Calculated properties

We ran GGA-PBEsol on GaReBe4 [F-43m, #216] (+2% uniaxial strain along [111]) and found that its average volume per atom is 10 Å³/atom.
When GaIn3PAs3 [Pmm2, #25] is calculated with GGA-PBEsol, the average volume per atom is 26 Å³/atom.